compound & system & functional & remark & result \\
\hline
4H-silicon carbide & complex formed by Ti on the Si site and interstitial O, 4H structure, net charge +1, Cs-symmetric geometry & PBEsol at r2SCAN's lattice & - & oxygen–carbon bond distance in the defect center 1.374 Å \\
aminated monoclinic HfO2(001) (bridging NH2: 3.8 nm⁻², bridging OH: 3.8 nm⁻²) & O atom (bonded to C, and to Hf of the surface; accepting an H bond from O) of intact adsorbed hexafluoroacetylacetone (enol), adsorbed at an areal density of 0.95/nm² & r2SCAN+rVV10 & the surface is metastable, as it has a lower form; at best metastable, as a reacted form is lower; a bond of the surface opens & length of the O–C bond 1.38 Å; oxygen–hafnium bond distance to the surface 2.16 Å; H···A hydrogen-bond length (accepted from O) 1.67 Å; z coordinate relative to the highest non-hydrogen atom of the slab without adsorbate 0.8 Å \\
hydroxylated β-Ga2O3(010), with 5.8 terminal OH and 5.8 bridging OH per nm² & O atom (in C4H10AlO; bonded to C and Al, and to Ga of the surface; accepting an H bond from O) of the adsorbed product of the step O-H* + AlMe2(OiPr) → O-AlMe(OiPr)* + CH4, coverage 0.73 per nm² & r2SCAN+rVV10 & the product may have lower forms & length of the O–C bond 1.46 Å; length of the O–Al bond 1.88 Å; oxygen–gallium bond distance to the surface 2.14 Å; H···A hydrogen-bond length (accepted from O) 2.18 Å; z coordinate relative to the highest non-hydrogen atom of the slab without adsorbate -0.2 Å \\
Mo(110) with half a monolayer of O adsorbed at three-fold hollows in a (2×1) pattern & O atom (in C13H17HfO; bonded to C and Hf, and to Mo of the surface) of reacted Hf(MeCp)2Me(OMe) (split into C13H17HfO (on Mo and O) and CH3 (on Mo)), adsorbed at an areal density of 0.55/nm² & r2SCAN+rVV10 & other products may be lower & length of the O–C bond 1.42 Å; length of the O–Hf bond 2.07 Å; oxygen–molybdenum bond distance to the surface 2.34 Å; z coordinate relative to the highest non-hydrogen atom of the slab without adsorbate 1.3 Å \\
hydroxylated (0001) surface of hexagonal La2O3 with 10.0 OH groups per nm² & O atom (in C5H7O2; bonded to C, and to La of the surface) of reacted acetylacetone (enol) (split into C5H7O2 (on La) and H (on O)), adsorbed at an areal density of 0.83/nm² & r2SCAN+rVV10 & one of several forms of this termination; the surface is metastable, as it has a lower form; other products may be lower & length of the O–C bond 1.26 Å; oxygen–lanthanum bond distance to the surface 2.57 Å; z coordinate relative to the highest non-hydrogen atom of the slab without adsorbate 0.7 Å \\
adsorbate-free Al(111) & O atom (in C5H7CuO2; bonded to C and Cu) of the adsorbed product of the step Cu(acac)2 → Cu(acac)* + acac*, adsorbed at an areal density of 0.91/nm² & r2SCAN+rVV10 & the product may have lower forms & length of the O–C bond 1.26 Å; length of the O–Cu bond 1.92 Å; z coordinate relative to the highest non-hydrogen atom of the slab without adsorbate 3.5 Å \\
diamond (carbon) & complex formed by O at a substitutional site and Sn at a substitutional site, charge state -2, C1 symmetry, close to Cs & r²SCAN & - & oxygen–carbon bond distance in the defect center 1.259 Å; net spin magnetic moment 0 μ_B \\
low-cristobalite SiO2 (101) facet terminated by single silanols at 4.9/nm² & O atom (in C2H6O3P; bonded to C and P; one of 2 alike) of the adsorbed product of the step O-H* + PO(OMe)3 → O-PO(OMe)2* + MeOH, adsorbed at an areal density of 0.61/nm² & r2SCAN+rVV10 & the product may have lower forms & length of the O–C bond 1.45 Å; length of the O–P bond 1.55 Å; z coordinate relative to the highest non-hydrogen atom of the slab without adsorbate 2.4 Å \\